Simulation summary

- GaAs in F-43m, interstitial Ni at the Ga core of the 30° Shockley partial, Burgers vector 1/6⟨112⟩, line along ⟨110⟩, glide plane (111), core structure: glide set, with its core atoms paired along the line, one defect per 16.0 Å of line: r²SCAN (remark: not checked against measurements) Fermi level above the bulk VBM at which the defect at the core changes between charge states +2 and +1 0.23 eV, Fermi level above the bulk VBM at which the defect at the core changes between charge states +1 and 0 0.23 eV, (+1/0) transition level above the bulk valence band maximum for the defect in bulk material 0.17 eV
- Si in Fd-3m, #227, Si on an interstitial site at the Shockley partial with a 90° angle between Burgers vector and dislocation line, Burgers vector 1/6⟨112⟩, line along ⟨110⟩, glide plane (111), core structure: glide set, with the double-period reconstruction, one defect per 15.4 Å of line: HSE06 on r2SCAN geometries (remark: not checked against measurements) (0/-1) transition level above the bulk valence band maximum for the defect in bulk material 0.96 eV
- SiC in P6₃mc, #186, Si interstitial at the C-core 30° basal Shockley partial dislocation, 4H polytype, Burgers vector 1/3⟨1-100⟩, line along ⟨11-20⟩, glide plane (0001), core structure: glide set, with its core atoms paired along the line, one defect per 12.3 Å of line: r²SCAN (remark: not checked against measurements) Fermi level above the bulk VBM at which the defect at the core changes between charge states +2 and +1 0.77 eV, Fermi level above the bulk VBM at which the defect at the core changes between charge states +1 and 0 1.16 eV, (+3/+2) transition level above the bulk valence band maximum for the defect in bulk material 0.53 eV, (+2/0) transition level above the bulk valence band maximum for the defect in bulk material 1.80 eV